Formula, Space group, Case, Functional, Calculated band gap [eV], experimental value
alpha-GeSe, -, -, HSE06@PBE, 1.41, "band gap 1.1 eV (orthorhombic, indirect)"
La3PTe2, I4/mmm, "(110) facet, 6.3 Å film", GGA-PBEsol, 0.00, -